formula; space group; theory; result
YSc3Zr2N6; C2/m; r2SCAN; "N 2p orbital occupancy per atom 4.2; centroid of the occupied N 2p PDOS (E_F = 0) -4.26 eV"
PtTaTi2; #40; r2SCAN; "stiffness coefficient c11 348 GPa; stiffness coefficient c12 110 GPa; stiffness coefficient c13 109 GPa; stiffness coefficient c22 320 GPa; stiffness coefficient c23 159 GPa; stiffness coefficient c33 320 GPa"
Zn3Zr4Y2N3; #15; r2SCAN; "PDOS(E_F) of yttrium 4d orbitals per eV per atom of Y 0.50; PDOS(E_F) of zirconium 4d orbitals per eV per atom of Zr 0.55; PDOS(E_F) of zinc 3d orbitals per eV per atom of Zn 0.010; PDOS(E_F) of nitrogen 2p orbitals per eV per atom of N 0.094"
AuNi2Mn; #123; r2SCAN; "avg. Bader vol. (Mn) 10.4 Å3; avg. Bader vol. (Ni) 11.7 Å3; avg. Bader vol. (Au) 18.3 Å3"